Th2TiWN6 (R3), no spin / r2SCAN / incompressibility 186 GPa